DFT results

SevenNet-0 (machine-learned potential) gives Ti3Nb3Ge2Si (space group P-62m) (remark: without LO-TO splitting) a maximum zone-center phonon frequency (no LO-TO splitting) of 392 cm⁻¹.
HSE06+D3(BJ) gives C14H8S6 (space group P21/c) (at 1 GPa) (remark: doubtful: the cell isn't fully relaxed; without LO-TO splitting) a maximum zone-center phonon frequency (no LO-TO splitting) of 3301 cm⁻¹.